With ωB97M-V/SMD//B3LYP-D4 with 12 explicit outer waters and a learned potential's vibrations, we obtain for the aqueous conversion of [Cd(C5H7O2)(OH)(H2O)3] (octahedral, singlet, ligand bound by 2 carbonyl O) to [Cd(C5H7O2)(OH)(H2O)2] (trigonal bipyramidal, singlet, ligand bound by 2 carbonyl O) (balanced by liquid water; ligand, in any protonation state: acetylacetonate) (remark: not checked against measurements; unsure by about 10 kJ/mol) a standard-state Gibbs free energy change (25 °C) of 4.0 kJ/mol.
Calculations on the aqueous conversion of [Zr(C7H4O3)(H2O)6]²⁺ (square antiprismatic, singlet, ligand bound by 1 carboxyl O and 1 phenolic O) to [Zr(C7H5O3)(OH)(H2O)5]²⁺ (dodecahedral, singlet, ligand bound by 2 carboxyl O, protonated at phenolic O) (balanced by liquid water; ligand, in any protonation state: salicylate) with PBE0-D3(BJ)/SMD//B3LYP-D4 with no outer waters (remark: not checked against measurements) yield a standard-state Gibbs free energy change (25 °C) of 7.0 kJ/mol.